First-principles data

clean Ru(0001) surface, reaction SiH2(NEt2)2 → C8H21N2Si* + H* (by C-H scission; SiH2(NEt2)2 = bis(diethylamino)silane) at a full inhibitor layer of (dimethylamino)trimethylsilane (bound by SiMe3(NMe2) → SiC5H14N* + ½ H2; 1.9 per nm²), lateral cell area: 1.57 nm² by rev-vdW-DF2//r2SCAN+rVV10 (remark: not checked against measurements; the inhibitors move aside, over an unknown barrier) → adsorbed-product state energy with respect to the isolated reactants -0.21 eV
the reaction Al(CH3)3* + MoOCl4* → Al(CH3)3Cl* + MoOCl3* on Mo(321) by rev-vdW-DF2 (remark: this method puts whole depositions too far uphill) → energy change of the surface reaction, each species adsorbed on its own -0.31 eV